Simulation summary

a-Ge0.31Se0.69
functional: r2SCAN+rVV10
remark: a learned potential made the glass
gravimetric density: 4.140 g/cm^3
Young's modulus (Y): 15.531 GPa
mean coordination number (MCN): 2.620
average bond length: 2.378 Å
per-atom formation energy: -0.183 eV atom⁻¹

a-In0.45Sn0.37Ga0.18Ox
functional: r2SCAN+rVV10
remark: a learned potential made the glass
gravimetric density: 6.486 g/cm^3
Young's modulus (Y): 115.997 GPa
mean cation coordination number: 5.518
average bond length: 2.080 Å
per-atom formation energy: -1.802 eV atom⁻¹

amorphous silicon strontium oxynitride (Sr/(Si+Sr) = 0.05, N/(N+O) = 0.13)
functional: a learned potential
specific mass: 2.469 g/cm^3
number density: 70.313 atoms/nm³
mean cation coordination number: 4.130

a-Ga0.18As0.06Te0.76
functional: r2SCAN+rVV10
remark: a learned potential made the glass
specific mass: 5.49 g/cm^3

a-In0.55Zn0.24Sn0.21Ox
functional: r2SCAN+rVV10
remark: a learned potential made the glass
specific mass: 6.63 g/cm^3

a-Hf0.93Si0.07O2
functional: r2SCAN+rVV10
remark: a learned potential made the glass
specific mass: 8.91 g/cm^3

a-In0.57Ga0.33Si0.1O1.55
functional: r2SCAN+rVV10
remark: a learned potential made the glass
specific mass: 5.92 g/cm^3

a-Hf0.48La0.38Al0.14O1.74
functional: r2SCAN+rVV10
remark: a learned potential made the glass
gravimetric density: 7.336 g/cm^3
Young's modulus (Y): 111.072 GPa
mean cation coordination number: 6.227
average bond length: 2.234 Å
per-atom formation energy: -3.691 eV atom⁻¹

a-Ti0.6Nb0.26Hf0.14O2.13
functional: r2SCAN+rVV10
remark: a learned potential made the glass
specific mass: 4.94 g/cm^3

a-Ge0.29Sb0.28S0.43
functional: r2SCAN+rVV10
remark: a learned potential made the glass
gravimetric density: 4.335 g/cm^3
Young's modulus (Y): 31.243 GPa
mean coordination number (MCN): 2.910
average bond length: 2.490 Å
per-atom formation energy: -0.116 eV atom⁻¹

amorphous Al50Ca50 oxide
functional: r2SCAN+rVV10
remark: a learned potential made the glass
gravimetric density: 2.982 g/cm^3
Young's modulus (Y): 89.987 GPa
mean cation coordination number: 5.015
average bond length: 2.128 Å
per-atom formation energy: -3.268 eV atom⁻¹

a-In0.12As0.26Te0.62
functional: r2SCAN+rVV10
remark: a learned potential made the glass
gravimetric density: 5.554 g/cm^3
Young's modulus (Y): 21.591 GPa
mean coordination number (MCN): 2.767
average bond length: 2.752 Å
per-atom formation energy: -0.012 eV atom⁻¹

a-Si0.56B0.25Ge0.1Li0.09O1.74
functional: r2SCAN+rVV10
remark: a learned potential made the glass
specific mass: 2.35 g/cm^3

a-Hf0.51Zr0.4Sr0.09O1.91
functional: r2SCAN+rVV10
remark: a learned potential made the glass
specific mass: 7.30 g/cm^3

a-Al0.5Si0.34B0.16O1.67
functional: r2SCAN+rVV10
remark: a learned potential made the glass
specific mass: 2.56 g/cm^3

a-Ag0.2Ge0.12Si0.11S0.57
functional: r2SCAN+rVV10
remark: a learned potential made the glass
specific mass: 3.87 g/cm^3